formula; symmetry; system; functional; remark; result
CaRu2GeP; #107; (001) slab, terminated by P over 2 Ru; r²SCAN; -; vacuum work function 5.44 eV
CuAu-ordered Ga0.5Al0.5As; #115; silicon-for-aluminum substitution; HSE06; -; "ε(+/0) − Ev 1.83 eV; Ec − ε(+/0) 0.02 eV"
YSc3(BO3)4; #2; (11-2) slab, terminated by 4 O over YSc3B4O4; r²SCAN; -; "occupied surface-state energy relative to the VBM 0.53 eV; direction-averaged surface stress (tensile positive) 1.3 N/m"
cadmium telluride (CdTe); -; indium-for-cadmium substitution neighboring an arsenic-for-tellurium substitution; HSE06; the host may rearrange around As_Te(+1); association energy (positive if bound) for Fermi energy at the valence band edge 0.23 eV
zinc blende Si0.5Ge0.5; -; vacancy on the silicon sublattice neighboring an arsenic-for-silicon substitution, ordered alloy structure; r²SCAN; As_Si–v_Si(-1) can rearrange into a lower defect; association energy (positive if bound) for (As_Si–V_Si)⁻ formed from As_Si⁺ + V_Si²⁻ 0.75 eV
barium iron selenide (Ba4Fe3Se10); #14; (011) slab, terminated by Se over Ba and Se; r2SCAN+rVV10; -; on-site magnetic moment μ of the outermost Fe atoms 3.53 μB
ordered Mg0.8Hg0.2S; #160; neutral vacancy on the magnesium sublattice, lattice site 3a (0 0 0.2), μ_Mg at the Mg-rich limit; r²SCAN; -; energy of formation 5.35 eV
Ga2GeSe; #122; selenium antisite on the gallium site; r2SCAN with HSE06 band edges; -; "ε(+/0) − Ev 0.18 eV; Ec − ε(+/0) 1.02 eV; ε(0/-) − Ev 0.52 eV; Ec − ε(0/-) 0.67 eV"
baddeleyite-type hafnium dioxide; -; aluminum-for-hafnium substitution; PBE0; -; ε(0/-) − Ev 1.22 eV
cobalt iridium oxide (Co2IrO6); #136; (101) slab, terminated by O over Co, O and O, from the bulk band edges; HSE06; -; E_vac − E_CBM 5.45 eV
4H-silicon carbide; -; gallium-for-carbon substitution, Wyckoff position 2b at (1/3, 2/3, 0.44); HSE06; -; spectral width of the emission at T = 300 K (h⁺ capture, initial q = -1) 0.42 eV
GeIrSe; #4; fluorine-for-selenium substitution, on the 2a site, fractional coordinates 0.34, 0.26, 0.94; r2SCAN with HSE06 band edges; -; luminescence band width at 300 K for capture of an electron by the defect with charge 0 0.31 eV